We ran DFT-PBEsol on the (100) surface plane of Zr3Nb2N5 (space group C2/m) (film 18.4 angstroms in thickness) and found that its surface energy is 2.75 J/m2. When the (110) surface plane of AuBi (space group Fm-3m) (film 14.4 angstroms in thickness) is calculated with HISS+SOC, the density of states within about 0.2 eV of the Fermi level is 0.404 states/eV per atom. When a Mg substitutional on Ti in L12 TiPt3 (substitution level 1/8) is calculated with hybrid DFT (HSE06) (remark: doubtful), the substitution energy is 0.09 eV. We ran GAM on BaZn2Al (space group R-3m) (remark: doubtful: it includes the strain energy of another functional's geometry) and found that its formation energy is 0.22 eV/atom. When neutral Ga on the Al site in Ba2GaAl (space group R3m) (28-atom host supercell) is calculated with optB88-vdW, the density of states within about 0.4 eV of the Fermi level is 0.841 states/eV per atom. When a neutral Ga-on-Cu antisite (site 2 of 2) in Cu6InGa (space group P-6m2) (24-atom cell, from the pure elements) is calculated with DFT-PBEsol, the formation energy is 0.04 eV. When a Zn substitutional on Pt in PtTe (space group R-3m) (substitution level 1/14) is calculated with hybrid DFT (HSE06) (remark: doubtful: it includes the strain energy of another functional's geometry), the substitution energy is 1.11 eV. When the (010) surface plane of Ba2SrSn2Sb4 (space group C2/m) (film 10.7 angstroms in thickness) is calculated with hybrid DFT (HSE06), the calculated smallest direct gap is 0.394 eV. We ran DFT (r2SCAN) on the (001) surface plane of YNiAl3 (space group Pnma) (film 5.3 angstroms in thickness) and found that its mean distance to the nearest neighbour is 2.464 Å, its distance between the film's outermost nuclei is 4.583 Å and its shortest distance between two atoms is 2.295 Å. We ran HSE06+D3(BJ) on a neutral vacancy on the Te sublattice (next to 3 Ta) in HfTaS2Te2 (space group P3m1) (24-atom host supercell) and found that its density of states within about 0.4 eV of the Fermi level is 0.222 states/eV per atom. When a Pb substitutional on Ir in Sc6IrTe2 (space group P31m) (substitution level 1/6) is calculated with hybrid DFT (HSE06) (remark: doubtful: it includes the strain energy of another functional's geometry), the substitution energy is 1.62 eV. When neutral Ni on the Zr site (next to 5 As, 1 Ni and 4 Pd) in Zr3Pd3NiAs4 (space group Pm) (33-atom host supercell) is calculated with DFT (r2SCAN), the density of states within about 0.4 eV of the Fermi level is 0.410 states/eV per atom. We ran DFT (r2SCAN) on BaZnIn6 (space group P4/mmm) and found that its density of states within about 0.4 eV of the Fermi level is 0.290 states/eV per atom. When the (110) surface plane of CrCu8 (space group I4/mmm) (film 10.8 angstroms in thickness) is calculated with DFT (r2SCAN), the mean distance to the nearest neighbour is 2.503 Å, the distance between the film's outermost nuclei is 8.999 Å and the shortest distance between two atoms is 2.480 Å. We ran hybrid DFT (HSE06) on neutral Te on the Se site (site 2 of 2) in KTlTeSe4 (space group Cm) (28-atom host supercell) and found that its calculated widest gap near the Fermi level is 1.201 eV and its calculated gap between filled and empty levels is 1.201 eV. We ran HISS on the (100) surface plane of Ca2MgS3 (space group Immm) (film 11.6 angstroms in thickness) and found that its electron affinity is 2.34 eV. We ran hybrid DFT (HSE06) on the (110) surface plane of MnAu4Ag (space group P4/mmm) (film 9.5 angstroms in thickness) (remark: not the ground state) and found that its work function is 4.69 eV. When AlBAs2 (space group P1) is calculated with hybrid DFT (HSE06), the calculated widest gap near the Fermi level is 1.315 eV and the calculated gap between filled and empty levels is 1.315 eV. When Cu substituting for Zn in CdZnI4 (space group P-4m2) (1 in 4) is calculated with HSE06+D3(BJ), the calculated widest gap near the Fermi level is 2.881 eV and the calculated gap between filled and empty levels is 0.000 eV. When a C substitutional on O (site 1 of 4) in Sr3Sn2O7 (space group Cmcm) (substitution level 1/14) is calculated with DFT-PBEsol, the net spin moment of the cell is 2 μB and the largest spin moment on one atom is 1.169 μB. We ran MACE-MPA-0 (machine-learned potential) on ZnSe (space group Cmc21) and found that its bulk modulus is 59 GPa. When ZnSe (F-43m) is measured, the bulk modulus is 62.5 GPa. When an As substitutional on Si (next to 3 Ge and 1 Si) in SnGe7Si4 (space group Pm) (x_As = 12.5%) is calculated with hybrid DFT (HSE06), the calculated gap between filled and empty levels is 0.000 eV. When the (10-10) surface plane of La3ZnAl3Si2 (space group P-62m) (film 6.2 angstroms in thickness) is calculated with DFT (LDA), the density of states within about 0.2 eV of the Fermi level is 0.440 states/eV per atom. We ran hybrid DFT (HSE06) on CaScTaIr2 (space group I-4m2) (remark: doubtful: it includes the strain energy of another functional's geometry) and found that its formation energy is -0.69 eV/atom.